First-principles data

α-Al$_{2}$O$_{3}$, H$_{i}$–H$_{i}$ complex, charge state +2 by r²SCAN => Bader partial charge q on one aluminum atom lying 3.5 Å from the defect center 2.51 e, Bader partial charge q on one aluminum atom lying 3.6 Å from the defect center 2.51 e, Bader partial charge q on one aluminum atom lying 5.0 Å from the defect center 2.51 e